Simulation summary

PBEsol run on Cd3Hg3S3TeSe2 in P31m (remark: doubtful) finished: Voigt–Reuss–Hill shear modulus = 13.06 GPa, Young's modulus (Voigt–Reuss–Hill average) = 36.18 GPa, polycrystalline Poisson's ratio ν (Hill average) = 0.386, v_L (polycrystal) = 3.264 km/s, isotropic aggregate V_S = 1.408 km/s, Debye temperature from elastic constants = 156.4 K
PBEsol run on Cd2Pb5SnSe2Te6 in Fmmm (remark: doubtful: the cell and its end members may not have kept one structure) finished: mixing energy relative to Pb3CdSeTe3 and Sn3CdSeTe3 in the Pmmm structure = 4.360 meV atom⁻¹
MACE-MPA-0 (machine-learned potential) run on Sn2SeO3 in R-3m finished: Voigt–Reuss–Hill shear modulus = 36.25 GPa, Young's modulus (Voigt–Reuss–Hill average) = 93.94 GPa, elastic tensor component C11 = 120.1 GPa, elastic tensor component C12 = 50.72 GPa, elastic tensor component C13 = 50.05 GPa, elastic tensor component C33 = 151.8 GPa
PBE run on orthorhombic PtSi in Pnma, (010) surface, 9.1 Å film finished: average nearest-neighbor distance ⟨d_NN⟩ = 2.396 angstrom, geometric slab thickness excluding atomic radii = 7.216 angstrom, minimum atomic pair distance r_min = 2.355 angstrom